Crystal	Symmetry	System	Method	Interfacial work of adhesion Wa to (0001)-oriented magnesium, computed with the PBEsol functional [J/m²]
Sc2CBr	No. 194	partner: Mg(0001)	PBEsol	1.73